Computed values

* loss of one H atom from adsorbed CH3CNHCH2 to the Rh(111) surface, leaving CH3CNHCH* and H*: optB88-vdW//rev-vdW-DF2 (remark: the same calculation in rev-vdW-DF2 missed its lab check) activation barrier relative to the adsorbed reactant 0.48 eV
* the reaction Ir(acac)(CO)2* → Ir(CO)2* + acac* on Ir(111), acac: acetylacetonate: optB88-vdW//rev-vdW-DF2 (remark: the same calculation in rev-vdW-DF2 missed its lab check; a much lower path may exist; DFT didn't follow the whole path) activation barrier relative to the adsorbed reactant 1.21 eV, apparent activation barrier, referenced to the gas-phase reactant -1.79 eV